First-principles data

HSE06 on r2SCAN+rVV10 geometries predicts that antipolar orthorhombic (Pbca) Hf0.5Zr0.5O2 with Al on 6.25% of the cation sites and compensating vacancies on 1.56% of the O sites (clamped to the polar phase's (111) plane at +1% biaxial strain, in its own lowest orientation, one quasi-random Hf15Zr15Al2O63 cell) (remark: not checked against measurements) has a total energy difference with respect to the Pca2_1 ferroelectric film of 8.8 meV per formula unit.

r2SCAN+rVV10 gives the reaction Y-O + H2O → Y-OH + H-O of one molecule with one Y-O bond in amorphous Y2Si2O7 (at one 2.26 Å bond picked for a low product, with the attacked Y bonded to 8 O, and the leaving O to 1 Si and 2 Y at angles of 98° and 141° to the bond) (remark: a learned potential made the glass; other bonds change too) a zero-point contribution to the precursor-state energy (referenced to the gas-phase molecule and pristine glass) of 0.13 eV.